Simulation summary

K4CuAgP2 (C2/m), +1% biaxial strain in the (100) plane; DFT (PBEsol); mean atomic volume 27 Å3/atom
Sn6SSe3Te2 (#12), biaxial ε_∥ = +1.2%, (001) plane; r2SCAN meta-GGA; mean atomic volume 29 Å3/atom
Ag5CuSn2 (Pmm2), +1.5% biaxial strain in the (001) plane; MACE-MPA-0 (machine-learned potential); mean atomic volume 19 Å3/atom
HfTa5C6 (#164), under uniaxial strain of -1.2% in the [0001] direction; PET-OMat-S (machine-learned potential); strain energy 1.905 meV per atom; σ_uniaxial (tensile > 0) -4.541 GPa